α-cristobalite SiO2(101) with a single-silanol density of 4.9 nm⁻², band of the Si-O stretch of OH bonded to Hf and Si (mixed with the Si-O stretch of OH bonded to Ga and Si; one mode per cell) at the reacting site after the step Ga-O-H* + HfCl4 → Ga-O-HfCl3* + HCl (earlier: GaMe3 binds at O-H and loses Me as CH4, then H2O replaces the grafted group's Me with OH, releasing CH4 (twice)), 1.6 nm² per periodic cell by r²SCAN+rVV10 (remark: such values missed their lab check in r2SCAN+rVV10; the product may have lower forms) => harmonic wavenumber 840 cm-1